First-principles data

With HSE06 (partly with r2SCAN force constants) + T-matrix and Boltzmann transport, we obtain for interstitial P in wurtzite GaN in P63mc (neutral, 1 unpaired electron, 1e20 defects/cm³) (remark: the same calculation in r2SCAN missed its lab check; leaves out scattering by the defect's spin or reorientation; from a small supercell, whose images affect the defect strongly) an average defect scattering rate of 1 THz phonons from the force-constant difference alone of 0.17 ns⁻¹, an average defect scattering rate of 1.5 THz phonons from the force-constant difference alone of 0.96 ns⁻¹, an average defect scattering rate of 2 THz phonons from the force-constant difference alone of 3.7 ns⁻¹, an average defect scattering rate of 3 THz phonons from the force-constant difference alone of 36 ns⁻¹, an average defect scattering rate of 4 THz phonons from the force-constant difference alone of 130 ns⁻¹ and an average defect scattering rate of 6 THz phonons from the force-constant difference alone of 83 ns⁻¹.
With PBEsol (partly with r2SCAN force constants) + T-matrix and Boltzmann transport, we obtain for chromium replacing gallium (Cr_{Ga}) in α-Ga2O3 in R-3c (charge state 0, 3 unpaired spins, defect concentration 1e20 cm⁻³) (remark: the same calculation in r2SCAN missed its lab check; leaves out scattering by the defect's spin or reorientation) an average defect scattering rate of 1.5 THz phonons from the force-constant difference alone of 0.15 ns⁻¹, an average defect scattering rate of 2 THz phonons from the force-constant difference alone of 0.47 ns⁻¹, an average defect scattering rate of 3 THz phonons from the force-constant difference alone of 2.6 ns⁻¹, an average defect scattering rate of 4 THz phonons from the force-constant difference alone of 11 ns⁻¹, an average defect scattering rate of 6 THz phonons from the force-constant difference alone of 15 ns⁻¹ and an average defect scattering rate of 8 THz phonons from the force-constant difference alone of 17 ns⁻¹.